DFT results

[HSE06 hybrid DFT] wurtzite BeO [P6₃mc, no. 186], silicon incorporated on the beryllium sublattice (remark: the host's gap may be too narrow): ε(2+/0) − Ev = 6.36 eV, Ec − ε(2+/0) = 3.21 eV, ε(0/2-) − Ev = 7.75 eV, Ec − ε(0/2-) = 1.81 eV
[ωB97M-V//ωB97X-D3(BJ)] gaseous GeH3(OSiMe3), name: (trimethylsiloxy)germane (remark: the ion is at best metastable): Ge 4p component of the MO hosting the attached electron after geometry relaxation of the anion = 47 %, Ge 4s component of the MO hosting the attached electron after geometry relaxation of the anion = 16 %, H 1s component of the MO hosting the attached electron after geometry relaxation of the anion = 16 %, O 2p component of the MO hosting the attached electron after geometry relaxation of the anion = 15 %, excess-electron orbital weight outside the occupied free-atom shells (relaxed anion) = 4 %, RMS radius of the excess-electron orbital in the relaxed anion = 2.1 angstrom
[a collision-limit estimate on PBE0-D3(BJ)] the gas-phase reaction Bi(tBu)3 → Bi(tBu)2 + tBu (remark: not checked against measurements): log10(k∞,max/s⁻¹) at 200 °C = 4.0, log10(k∞,max/s⁻¹) at 300 °C = 6.9, log10(k∞,max/s⁻¹) at 400 °C = 9.0
[RPBE on rescaled r2SCAN geometries] Al [Fm3̄m, no. 225], freestanding (111) thin film (t = 2.3 nm), 10-layer slab at 300 K, current in the [101̄] direction (remark: not checked against measurements): ballistic conductance per unit width at E − EF = -0.2 eV = 34.7 G₀/nm, ballistic conductance per unit width at E − EF = -0.1 eV = 34.7 G₀/nm, ballistic conductance per unit width at E − EF = +0.1 eV = 34.4 G₀/nm, ballistic conductance per unit width at E − EF = +0.2 eV = 37.0 G₀/nm
[transition-state theory on HSE06-D3(BJ)//r2SCAN+rVV10] amorphous Si3N4 with 4.3 NH2 and 4.3 NH per nm², tetrakis(dimethylamido)hafnium adsorbed on a full inhibitor layer of pivalic acid (bound by tBuCOOH + NH2* → C5H9O2* + NH3; 3.4 per nm²), 1.16 nm² cell (remark: not checked against measurements; one patch of a glass that a learned potential made; the slab has a lower form; with estimated vibrations): 150 °C rate constant for desorption as the intact molecule, as log10(k/s⁻¹) = 12.4
[HSE06-D3(BJ)//r2SCAN+rVV10] amorphous InGaZnO4 with 6.9 OH per nm², reaction O-H* + O-MoO2Cl* → (O)2MoO2* + HCl (later ligand exchange; following O-H* + MoO2Cl2 → O-MoO2Cl* + HCl; the grafted Mo is bonded to one O and one OH of the surface), 1.16 nm² cell (remark: r2SCAN+rVV10 missed its lab check on barriers; one patch of a glass that a learned potential made): energy barrier = 0.59 eV, reverse barrier from the adsorbed products = 0.13 eV, Ea,overall incl. desorption (largest energy increase from any state to a later one) = 0.95 eV
[optB88-vdW//r2SCAN+rVV10] Si₀.₅Ge₀.₅(100)-(2×1) slab with one H adsorbed on each atom of the surface dimers, reaction Si-H* + Si2H6 → Si-SiH2(SiH3)* + H2, A = 1.22 nm² per cell (remark: not checked against measurements; one random arrangement of the alloy; other bonds change too): E(adsorbed products) − E(separated reactants) = -0.46 eV, ΔE, separated reactants → separated products = -0.43 eV, by-product desorption energy = 0.04 eV
[harmonic transition-state theory on RPBE//rev-vdW-DF2] reaction Al(iPr-amd)(CH3)* → Al(iPr-amd)* + CH3* on Al-terminated θ-CuAl2(001), iPr-amd: N,N'-diisopropylacetamidinate: 200 °C forward rate constant, log10(k/s⁻¹) = 13.0, 300 °C forward rate constant, log10(k/s⁻¹) = 13.1, 400 °C forward rate constant, log10(k/s⁻¹) = 13.1, log₁₀(k_−1/s⁻¹), reverse step, per site with θ = 1 for each reacting adsorbate, T = 300 °C = 12.1
[ωB97M-V//ωB97X-D3(BJ)] gaseous Ga(acac)2⁻, singlet, rearranged, anion of: bis(acetylacetonato)gallium: triplet energy relative to the singlet (without ZPE) = 0.94 eV
[RPBE] Ta [Im-3m], Ru on Ta's site (remark: the same calculation in PBEsol missed its lab check): one third of the trace of the isotropic elastic dipole tensor, Tr(P)/3 (positive if the defect expands the lattice) = -6.5 eV
[r2SCAN+rVV10] H-covered GaP(001), 2×2 reconstructed, reaction H(g) + H* → H2(g) (abstraction by a radical) at a surface P atom, a single H on every dimer, surface cell of 1.18 nm²: zero-point energy correction to the reaction energy from the separated reactants to the separated products = 0.04 eV
[rev-vdW-DF2] Ta((CH3)3CN)(N(CH3)2)2(NH3) adsorbed on N-terminated ε-TaN(10-11): net adsorbate charge (Bader partitioning of the electron density) = 0.01 e, ΔΦ_ads at an area of 1.96 nm² per adsorbate = -1.13 eV, maximum harmonic vibrational wavenumber of the adsorbate = 3455 cm^-1
[B2GP-PLYP-D3(BJ)//ωB97X-D3(BJ)] gas-phase dissociative electron attachment e⁻ + WO2(NMe2)2 → WO2(NMe2) + NMe2⁻ (remark: not checked against measurements): reaction threshold energy from thermochemistry at 0 K = 3.54 eV
[LDA on r2SCAN geometries] CoSi [P2₁3, no. 198], slip on (001) with slip vector [100], cut between adjacent atomic planes with a spacing of 1.28 Å (remark: not checked against measurements): unstable stacking-fault energy, relaxed only along the normal = 2454 mJ/m²
[rev-vdW-DF2 on r2SCAN+rVV10 geometries] HfO₂ (amorphous), reaction Hf-O + H2 → Hf-H + H-O of one molecule with one Hf-O bond, for one 2.35 Å Hf–O bond chosen for its low-energy transition state, attacked Hf coordinated by 6 O, leaving O by 3 Hf, Hf–O–Hf angles 101° and 139° to that bond (remark: barely checked against measurements; a learned potential made the glass; probably about 0.2 eV too low, to judge by coupled cluster on molecules; the search is unsure in glasses with a metal): reaction barrier measured from the free molecule and the empty glass = 0.88 eV, barrier to reaction from the molecule's energetically most favourable state beside the bond = 0.33 eV
[RPBE//r2SCAN+rVV10] adsorbate-free α-quartz SiO₂(0001) slab capped by siloxane linkages, reaction BCl3 → BCl2* + Cl* (dissociative adsorption), in-plane supercell area of 1.44 nm² (remark: not checked against measurements): reactant adsorption energy (negative if bound) = 0.19 eV
[a collision-limit estimate on ωB97M(2)//PBE0-D3(BJ)] gas-phase reaction WOCl4(SMe2) → WOCl4 + Me2S (remark: not checked against measurements): log10(k∞,max/s⁻¹) at 200 °C = 9.7, log10(k∞,max/s⁻¹) at 300 °C = 11.2, log10(k∞,max/s⁻¹) at 400 °C = 12.2
[r2SCAN-D4/SMD//B3LYP-D4 with 12 explicit outer waters] complex formation equilibrium C₃H₄N₂ + [Co(C₃H₄N₂)(H₂O)₅]²⁺ ⇌ [Co(C₃H₄N₂)₂(H₂O)₄]²⁺ + H₂O in aqueous medium, ligand, in any protonation state: pyrazole (remark: the same calculation in ωB97M-V/SMD missed its lab check; the method's mean absolute error on like measurements is 1.9 log units): base-10 logarithm of the binding constant K at 25 °C = 4.3
[HSE06-D3(BJ)//r2SCAN+rVV10] clean strained Si(001)-(2×1), ε∥ = +1.5%, reaction Ga (adatom) + Si (top layer) → Ga (top layer) + Si (adatom) (an adatom's exchange into the top layer), A = 2.44 nm² per surface cell (remark: not checked against measurements; a bare dimer is flat rather than buckled in some state; its electronic state is in doubt; on this stretched face a flat dimer may be lower): energy barrier = 1.25 eV, reverse activation energy = 0.75 eV, overall barrier height, largest energy difference between any state and a later, higher one = 1.42 eV
[r2SCAN with semicore states] a-In-Ga-O (cation ratio In:Ga = 3:1), In atom (bonded to 6 O at 2.11 to 2.61 Å), pristine structure from quench run 4 (remark: such values missed their lab check, which had only other elements; a learned potential made the glass): nuclear quadrupole interaction constant C_Q(¹¹⁵In) = 290 MHz
[harmonic transition-state theory on rev-vdW-DF2] formation of Hhfac* and NH₂* from hfac* and NH₃* on Cu(111), Hhfac: hexafluoroacetylacetone (enol), hfac: hexafluoroacetylacetonate (remark: this method missed its lab check on barriers; a lower minimum lies just before the saddle): log10 of the forward reaction rate per site in s⁻¹ at unit coverages and 200 °C = 3.8, log10 of the forward reaction rate per site in s⁻¹ at unit coverages and 300 °C = 5.2, log10 of the forward reaction rate per site in s⁻¹ at unit coverages and 400 °C = 6.1
[r2SCAN with half a core hole] amorphous indium gallium zinc oxide with an atomic ratio of In:Ga:Zn = 4:2:3, mean spectrum of 32 random O atoms, defect-free, 1 eV broadening, energy axis calibrated against the measured ZnO peak (remark: not checked against measurements; a learned potential made the glass): O K-edge peak absorption cross section (single peak) = 0.89 Mb
[DFT (PBEsol)] polar orthorhombic Hf₀.₅Zr₀.₅O₂ (space group Pca2_1) with 12.5% of the cations replaced by La and 12.5% by Ta, fully relaxed Hf₁₂Zr₁₂La₄Ta₄O₆₄ supercell, one special quasi-random structure (remark: not checked against measurements; the polar phase is strongly distorted; uncertain, as one strain is very soft): K_VRH = 142 GPa, VRH shear modulus = 60 GPa
[DD-RSH-CAM] bixbyite Y₂O₃, tin incorporated on the yttrium sublattice, 8a site, CN = 6 (O), d_avg = 2.28 Å: minimum Sn–O interatomic distance in charge state +1 = 2.10 angstrom, displacement of Sn from the lattice site in charge state +1 = 0.00 angstrom, minimum Sn–O interatomic distance in charge state -1 = 2.44 angstrom, displacement of Sn from the lattice site in charge state -1 = 0.02 angstrom, minimum Sn–O interatomic distance in charge state -2 = 2.39 angstrom, displacement of Sn from the lattice site in charge state -2 = 0.48 angstrom